| formula | system | functional | remark | smallest-magnitude principal value of the ⁷³Ge hyperfine tensor [MHz] | intermediate-magnitude principal value of the ⁷³Ge hyperfine tensor [MHz] | germanium-73 hyperfine interaction along the principal axis of strongest coupling [MHz] |
|---|---|---|---|---|---|---|
| rutile GeO$_{2}$ | Sc$_{\mathrm{Ge}}$, charge 0, spin 1/2, about Cs symmetry, nucleus: Ge with 6 O at 1.88 to 1.91 Å, 4.32 Å from the atom with the most spin, mean of 2 alike | HSE06 | the isotropic part lacks core polarization | 1.23 | 1.46 | 1.47 |
| Ge | Sb$_{\mathrm{Ge}}$-V$_{\mathrm{Ge}}$ associate, at the measured lattice, charge -2, spin 1/2, about Cs symmetry, nucleus: Ge with 3 Ge at 2.48 to 2.53 Å, with the most spin, mean of 2 alike | HSE06 | probably depends on the cell's size; the isotropic part lacks core polarization | -146 | -147 | -166 |